{"compound": "BaMg₉Cd₂", "space_group": "I4₁/amd, tetragonal", "method": "r2SCAN", "net magnetic moment μ [μB/atom]": 0.00}
{"compound": "AgAl3As2Te2", "space_group": "P-4m2", "method": "r2SCAN", "phonon thermal conductivity κph in the direction where it is highest, from the Boltzmann equation with r2SCAN at 300 K [W/(m·K)]": 3.56}
{"compound": "Mn₂Ga₃", "space_group": "P4₁32, cubic", "method": "r2SCAN", "net magnetic moment μ [μB/atom]": 0.00}
{"compound": "Er₃Rh₃Ga₈", "space_group": "Immm, orthorhombic", "method": "phonons alone in r2SCAN, at 300 K", "electron λ_mfp (300 K, r2SCAN, any SOC correction applied) [nm]": 3.7, "r2SCAN electron-phonon resistivity at 300 K, SOC-corrected where applicable [micro-ohm cm]": 61.89}
{"compound": "Nd₄SbTe₃", "space_group": "I4/mmm, tetragonal", "method": "r2SCAN", "average volume per atom [Å³ per atom]": 32.4}
{"compound": "TiSnTe4", "space_group": "Cmc21", "system": "(011) surface", "method": "r2SCAN+rVV10", "specific surface energy [J/m2]": 0.33}
{"compound": "monoclinic lithium stannate", "space_group": "C2/c, monoclinic", "method": "HSE06", "net magnetic moment μ [μB/atom]": 0.00}
{"compound": "Rb2V3O8", "space_group": "P4bm", "method": "Boltzmann equation in r2SCAN+U", "wave-like tunneling fraction of the lattice thermal conductivity at 300 K from the Boltzmann transport equation with r2SCAN+U [%]": 50.56, "average phonon linewidth-to-frequency ratio at 300 K from the Boltzmann transport equation with r2SCAN+U [%]": 6.97}
{"compound": "SiAs4Te7", "space_group": "P-3m1", "method": "r2SCAN+D4", "elastic shear modulus [GPa]": 25, "Young's modulus E [GPa]": 61}
{"compound": "Cu₄GeO₄", "space_group": "P4₂/n, tetragonal", "method": "HSE06", "computed Eg (direct) [eV]": 2.18}
{"compound": "CuPN2", "space_group": "I-42d", "method": "an optimally tuned hybrid (PBE-based, with a spin-orbit correction)", "computed smallest vertical gap minus fundamental gap at the optimally tuned hybrid level [eV]": 0.33}
{"compound": "C14 HfAl2", "space_group": "P63/mmc", "method": "r2SCAN", "average volume per atom [Å³ per atom]": 17.1}